1. HfTiN in Pmn2₁, no. 31: r2SCAN size of the Ti NMR quadrupolar coupling CQ 27.0 MHz, highest ν_NQR(Ti) 5.39 MHz, zz component of the N electric-field-gradient tensor in its principal axis system 0.35 ×10²¹ V/m², N quadrupolar asymmetry parameter ηQ 0.01, size of the N NMR quadrupolar coupling CQ 0.172 MHz, highest ν_NQR(N) 0.129 MHz
2. Ti2BrCl3 in Pmn21: r2SCAN+U+rVV10 in-plane hole mass 6.6 m₀, hole density-of-states effective mass 11 m₀, effective density of states in the valence band at 300 K 8.6e+20 cm^-3, ΔE to next VB (same spin) 0.00 eV, energy distance to the opposite-spin VBM 0.06 eV
3. HfPdAl₂ in P4/mmm, no. 123: r2SCAN formation energy per atom -0.7 eV/atom
4. FeGeS in P2₁/c, no. 14: r2SCAN shifted to the HSE06 gap real part of the refractive index at 589 nm with the electric field 12° off the a axis 4.62, refractive index at 589 nm for light polarized along b 5.27, refractive index at 589 nm at 41° to the c axis 5.16
5. Sc3CoRu2Ga3 in P-62m: r2SCAN unscreened Drude plasma frequency ħω_p 3.41 eV, lowest unscreened intraband plasma energy over electric-field directions 2.82 eV, lowest plasmon energy 14.43 eV, −Re(ε)/Im(ε) at a wavelength of 633 nm 0.03, solar absorptance αs (opaque) 40 %, visible transmittance T_vis at a film thickness of 10 nm 24 %
6. BaTeS3 in Pnma: r2SCAN+rVV10 C11 43.9 GPa, C12 13.4 GPa, C13 25.0 GPa, C22 72.2 GPa, C23 20.2 GPa, C33 52.9 GPa
7. Eu₂AmTaO₆ in P2₁/c, no. 14: r2SCAN CBM effective mass 16.00 m₀
8. BaCu2Zn in R3m: r2SCAN calculated band gap Eg 0.0 eV